Simulation summary

(100)-oriented AuCd-type NbPt surface, 11.5 Å film by r2SCAN+SOC => work function φ 4.72 eV